Simulation summary

Within r2SCAN+rVV10, a neutral molybdenum-on-niobium antisite defect (site 1 of 2) in Co12 Mo1 Nb2 Ta1 (I4mm) (supercell size: 32 atoms) is found to have a density of states within about 0.4 eV of the Fermi level of 0.790 states/eV per atom.